[rev-vdW-DF2] YGe3 in Cmcm, +2.4% biaxial strain in the (010) plane: calculated band gap = 0.00 eV
[DFT (PBEsol)] W2Al in I4/mmm, on the lattice of V2Al: lowest optical phonon at the zone centre (negative if imaginary) = 173.3 cm⁻¹
[hybrid DFT (HSE06)] YHfCu2 in P4/mmm, on the lattice of YHfZn2: density of states within about 0.2 eV of the Fermi level = 0.693 states/eV per atom, mean Fermi velocity = 3.880 10⁵ m/s
[MVS] Sc2STeSe in P2/m: calculated band gap = 0.65 eV